Simulation summary

[MACE-MPA-0 (machine-learned potential)] tetragonal Ta4CoAl (P4/mcc): lowest q = 0 optical phonon frequency ν_opt (minus sign if imaginary) = 62.57 cm-1
[PET-OMat-S (machine-learned potential)] monoclinic Na3VBr6 (C2): lowest q = 0 optical phonon frequency ν_opt (minus sign if imaginary) = 39.63 cm-1
[MACE-MPA-0 (machine-learned potential)] HfNbN2 (Pbcm): lowest q = 0 optical phonon frequency ν_opt (minus sign if imaginary) = 118.7 cm-1
[PBEsol] monoclinic Sc2Pd2Ge (C2/c): lowest q = 0 optical phonon frequency ν_opt (minus sign if imaginary) = 84.21 cm-1
[PET-MAD-S 1.6 (machine-learned potential)] monoclinic Pt2GeSi2 (P21/m): lowest q = 0 optical phonon frequency ν_opt (minus sign if imaginary) = 82.40 cm-1
[MACE-MPA-0 (machine-learned potential)] tetragonal TiNb2CN2 (I4/mmm): lowest q = 0 optical phonon frequency ν_opt (minus sign if imaginary) = 77.19 cm-1
[PBEsol] AuZn2Ga (P4/mmm): lowest q = 0 optical phonon frequency ν_opt (minus sign if imaginary) = 66.33 cm-1
[PBEsol] monoclinic VNbO4 (P2/c): lowest q = 0 optical phonon frequency ν_opt (minus sign if imaginary) = 61.84 cm-1
[PET-OMat-S (machine-learned potential)] tetragonal SrCuGaN (P4/nmm): lowest q = 0 optical phonon frequency ν_opt (minus sign if imaginary) = 74.70 cm-1
[SevenNet-l3i5 (machine-learned potential)] honeycomb Li2IrO3: lowest q = 0 optical phonon frequency ν_opt (minus sign if imaginary) = 95.21 cm-1
[PBEsol] monoclinic In2F3 (C2/m): lowest q = 0 optical phonon frequency ν_opt (minus sign if imaginary) = 44.19 cm-1
[EAM (force field)] Fe4CoPt3 (I4/mmm): lowest q = 0 optical phonon frequency ν_opt (minus sign if imaginary) = 83.24 cm-1